DFT results

compound, symmetry, method, shear modulus G [GPa], tensile modulus [GPa]
LiRuGe₄, I4/mcm, r2SCAN meta-GGA, 74, 176
Ag₂H₃C₆O₄SCl, P2₁/c, r²SCAN+rVV10, 6, 18